Hf6Zn4CdSi [Cmmm] | PET-MAD-S 1.6 (machine-learned potential) | formation energy: -0.24 eV per atom